Simulation summary

[r2SCAN+U] BeFe2O4 (Pnma): bulk modulus = 205 GPa
[r2SCAN+rVV10] CaRu2As2 (I4/mmm): bulk modulus = 111 GPa
[DFT (r2SCAN)] Co3 La2 Si5 (Ibam), NM calculation: bulk modulus = 135 GPa
[DFT (r2SCAN)] Be22 W1 (Fd3̄m): bulk modulus = 137 GPa
[DFT (PBE)] Ga1 Pb1 Ti6 (P6̄m2): bulk modulus = 113 GPa
[DFT (PBE)] Be2 Cu5 Si5 Y3 (Imm2): bulk modulus = 113 GPa
[r2SCAN+rVV10] In2 K4 Sb3 Zn3 (P3m1): bulk modulus = 25 GPa
[DFT (r2SCAN)] Cd1 N2 Sc6 Zn1 (Fm3̄m): bulk modulus = 112 GPa